Simulation summary

According to GW (G₀W₀@r²SCAN), Ba3ZnON2 in P4/mmm has a computed bandgap energy of 1.43 eV.